DFT results

Q: What does HSEsol give for monoclinic NbMo (space group C2/m)?
A: The volume is 16.2 Å³ per atom.

Q: What does SCAN+rVV10 give for trigonal MgCdS₂ (space group P3m1)?
A: The formation energy is -1.24 eV per atom.